DFT results

[r²SCAN] Mg5SSe4 [I4/mmm] (remark: doubtful): average electron effective mass = 0.31 m₀
[GGA-PBEsol] Be2CdZnSe2S2 [C2]: transverse wave speed c_T in a polycrystalline solid = 2.772 km s⁻¹, elastic Debye temperature θ_D = 344.4 K